Simulation summary

clean TiN(100), reaction Ru(acac)2(CO)2 → C12H13O6Ru* + H* (by C-H scission, with the H going to the surface's N; Ru(acac)2(CO)2 = bis(acetylacetonato)dicarbonylruthenium) at a full inhibitor layer of aniline (bound by aniline → C6H6N* + ½ H2; 4.5 per nm²), 1.78 nm² cell, gas at 10 Pa by transition-state theory on rev-vdW-DF2//r²SCAN+rVV10 (remark: not checked against measurements; from a constrained structure, not a true saddle; with estimated vibrations) → Arrhenius activation energy at 250 °C, relative to the adsorbed state 4.17 eV, log10 of the forward rate constant from the adsorbed state (s⁻¹) at 250 °C -30.4, log10 of the reaction probability at 250 °C -45.2
clean Ru(10-10), reaction C5H14NSi* → CH2* + C4H12NSi* at a full inhibitor layer of (dimethylamino)trimethylsilane (bound by SiMe3(NMe2) → SiC5H14N* + ½ H2; 2.2 per nm²), 0.92 nm² cell by transition-state theory on rev-vdW-DF2//r²SCAN+rVV10 (remark: r2SCAN+rVV10 missed its lab check on layers' densities and losses; its electronic state is in doubt; r2SCAN+rVV10's magnetism here may be an artefact; the products may lie far above their lowest places; with estimated vibrations) → log10 of the reverse rate constant in s⁻¹ at 250 °C 8.0